Calculated properties

ZnTe [F-43m], neutral Te interstitial, 32-atom cell by DFT-PBE => maximum atomic displacement in the host lattice 1.388 Å